Compound, Symmetry, Functional, Result, measured
rhombohedral MgRu₄Sn₃, No. 146, DFT (r2SCAN), density 9.78 g cm⁻³; decomposition energy ΔEd (compound minus competing phases) 145 meV per atom; cohesive energy (E_coh) 4.60 eV/atom; electronic DOS g(EF) 0.73 per eV per atom, -
tetragonal BaAl₂O₄ (barium aluminum oxide), No. 82, DFT (r2SCAN), density 3.80 g cm⁻³; decomposition energy ΔEd (compound minus competing phases) 55 meV per atom; cohesive energy (E_coh) 6.21 eV/atom, BaAl2O4 (P63): density 3.99 g/cm³
BeCN2, I-4m2, r2SCAN+rVV10, density 2.17 g cm⁻³; decomposition energy ΔEd (compound minus competing phases) -33 meV per atom; cohesive energy (E_coh) 5.87 eV/atom, -
orthorhombic BeAl₂C₂, No. 62, DFT (r2SCAN), density 2.88 g cm⁻³; decomposition energy ΔEd (compound minus competing phases) 31 meV per atom; cohesive energy (E_coh) 5.45 eV/atom, -
monoclinic PbMn₂O₃, No. 15, r2SCAN+U, density 5.82 g cm⁻³; decomposition energy ΔEd (compound minus competing phases) 75 meV per atom, -
CaLa2ZrO6, R3, DFT (r2SCAN), density 5.44 g cm⁻³; decomposition energy ΔEd (compound minus competing phases) 76 meV per atom; cohesive energy (E_coh) 6.85 eV/atom, -
AcN, Fm-3m, DFT-PBE, density 9.41 g cm⁻³; decomposition energy ΔEd (compound minus competing phases) 33 meV per atom; cohesive energy (E_coh) 5.51 eV/atom; electronic DOS g(EF) 0.13 per eV per atom, -
monoclinic PbMnI₄, No. 10, r2SCAN+rVV10, density 5.61 g cm⁻³; decomposition energy ΔEd (compound minus competing phases) 21 meV per atom; cohesive energy (E_coh) 2.81 eV/atom, -
elpasolite Cs₂KAlF₆, -, DFT (r2SCAN), density 4.25 g cm⁻³; decomposition energy ΔEd (compound minus competing phases) -40 meV per atom; cohesive energy (E_coh) 4.57 eV/atom, -
orthorhombic FeF₃ (ferric fluoride), No. 38, r2SCAN+U, density 3.28 g cm⁻³; decomposition energy ΔEd (compound minus competing phases) 50 meV per atom, FeF3 (R-3c): density 3.5 g/cm³
rhombohedral Sr₂Bi₂Sn₃I₁₀, No. 166, r2SCAN+rVV10, density 5.21 g cm⁻³; decomposition energy ΔEd (compound minus competing phases) 27 meV per atom; cohesive energy (E_coh) 2.93 eV/atom, -
hexagonal KCd(CO₃)F, No. 188, DFT (r2SCAN), density 3.78 g cm⁻³; decomposition energy ΔEd (compound minus competing phases) -23 meV per atom; cohesive energy (E_coh) 4.64 eV/atom, -
monoclinic NiCr₂Se₄, No. 12, DFT (r2SCAN), density 6.04 g cm⁻³; decomposition energy ΔEd (compound minus competing phases) 0 meV per atom; cohesive energy (E_coh) 3.80 eV/atom, -
monoclinic Mg₂Ni₃O₈, No. 10, r2SCAN+U, density 4.39 g cm⁻³, -
tetragonal HgZrTeO₆, No. 102, r2SCAN+rVV10, density 7.34 g cm⁻³; cohesive energy (E_coh) 4.75 eV/atom, -
monoclinic TlGdCuI₅, No. 15, DFT (r2SCAN), density 5.34 g cm⁻³; decomposition energy ΔEd (compound minus competing phases) 47 meV per atom; cohesive energy (E_coh) 3.05 eV/atom, -